When the TS of the protolysis Sn(CH3)4(g) + HCl(g) → Sn(CH3)3Cl(g) + CH4(g) (along the singlet reaction coordinate) is calculated with ωB97X-D3(BJ), the H-C distance (forming bond) is 1.35 Å and the H-C Mayer bond order (forming bond) is 0.42.
We ran ωB97X-D3(BJ) on the product complex of the gas-phase protolysis Ni(CH2CHCH2)Cp + CH3SH → Ni(CH2CHCH2)(CH3S) + CpH (singlet) and found that its H-C distance (bond that the reaction forms) is 1.10 Å and its H-C Mayer bond order (bond that the reaction forms) is 0.91.
We ran ωB97X-D3(BJ) on the transition state of the gas-phase protolysis Ir(MeCp)(chd) + HBr → Ir(chd)Br + MeCpH (singlet path; MeCpH: 1-methylcyclopentadiene, chd: 1,3-cyclohexadiene) and found that its H-C distance (forming bond) is 1.16 Å and its H-C Mayer bond order (forming bond) is 0.75.
When the transition state of the gas-phase protolysis Sn(CH3)4 + HBr → Sn(CH3)3Br + CH4 (singlet path) is calculated with ωB97X-D3(BJ), the H-C distance (forming bond) is 1.39 Å and the H-C Mayer bond order (forming bond) is 0.38.
When the transition state of the gas-phase protolysis Ta(CH3)3Cl2 + CH3C(O)OH → Ta(CH3C(O)O)(CH3)2Cl2 + CH4 (singlet path) is calculated with ωB97X-D3(BJ), the H-C distance (forming bond) is 1.48 Å and the H-C Mayer bond order (forming bond) is 0.36.
We ran ωB97X-D3(BJ) on the TS of the protolysis In(CH3)2Cl(g) + HCl(g) → In(CH3)Cl2(g) + CH4(g) (along the singlet reaction coordinate) and found that its H-C distance (forming bond) is 1.56 Å and its H-C Mayer bond order (forming bond) is 0.29.
When the gas-phase reaction Mo(MeCp)(CO)2(NO) + Si(NH2)4 → Mo(NHSi(NH2)3)(CO)2(NO) + MeCpH (second reactant: a molecular model of an amino group; surface modeled: silicon nitride; MeCpH: 1-methylcyclopentadiene) is calculated with ωB97X-D3(BJ), the H-C distance (new bond in the second product) is 1.11 Å and the H-C Mayer bond order (new bond in the second product) is 0.92.
We ran ωB97X-D3(BJ) on the transition state of the gas-phase protolysis Al(CH3)2(OH) + H2O → Al(CH3)(OH)2 + CH4 (singlet path) and found that its H-C distance (forming bond) is 1.49 Å and its H-C Mayer bond order (forming bond) is 0.37.
We ran ωB97X-D3(BJ) on the transition state of the gas-phase protolysis YCp3 + HCl → YCp2Cl + CpH (singlet path) and found that its H-C distance (forming bond) is 1.52 Å and its H-C Mayer bond order (forming bond) is 0.29.
When the transition state of the gas-phase addition MoO2(acac)2 + HCHO → Mo(HCOO)(acac)2(OH) (triplet path, step 1 of 2; acac: acetylacetonate) is calculated with ωB97X-D3(BJ), the H-C distance (bond that the reaction breaks) is 1.14 Å, the H-C Mayer bond order (bond that the reaction breaks) is 0.80, the H-O distance (bond that the reaction forms) is 1.78 Å, the H-O Mayer bond order (bond that the reaction forms) is 0.13, the C-O distance (bond that the reaction forms) is 4.40 Å and the C-O Mayer bond order (bond that the reaction forms) is 0.00.